Calculations on Cu on the Ni site at the (110) twin boundary in MnP-type NiSi (solute at the most compressed Ni site of the GB, 1 atom per 0.68 nm²) with r2SCAN (remark: not checked against measurements) yield a ΔE_seg from a substitutional site in bulk NiSi (negative = attractive) of 0.02 eV.